Calculated properties

r2SCAN predicts that a (010)-oriented SrNiF4 surface (Cmc21, #36) (21.5 Å film) (remark: not the ground state) has an ionization potential of 6.20 eV.
vdW-DF-C09 gives a (110)-oriented cadmium germanium nitride surface (I-42d, #122) (8.6 Å film) an ionization potential of 5.43 eV.
r2SCAN+D3(BJ) predicts that an atomically thin sheet of Ac2SiBr2 (P-3m1, #164) (1 layer) has an ionization potential of 4.74 eV.
LDA predicts that an atomically thin sheet of SrInBF6 (P1, #1) (2 layers) (remark: doubtful) has an ionization potential of 7.51 eV.
HSE06 predicts that the (311) surface of CaF2 (Fm-3m) (6.5 Å film) has an ionization potential of 9.61 eV. Measurements on CaF2 (Fm-3m) find an ionisation energy of 11.96 eV (printed as work function, Fermi energy plus half the gap).
LDA predicts that a sheet of Sn4GeS5Se5 (remark: doubtful) has an ionization potential of 6.49 eV.
HSE06 gives a (010)-oriented Cs2NH5 surface (Cm, #8) (8.8 Å film) an ionization potential of 3.79 eV.
HSE06 gives a (010)-oriented Sr2PdO4 surface (Pbam, #55) (4.9 Å film) an ionization potential of 4.56 eV.